Task: estimate the r2SCAN+rVV10 result for Sb substituting for S (site 1 of 2) in a sheet of ZrTiSnS6 (1 in 24) (remark: doubtful).
Answer: WF 5.69 eV

Task: estimate the r2SCAN meta-GGA result for MgZn2-type KAg₂(10-10) surface (9.9 Å thick).
Answer: WF 2.25 eV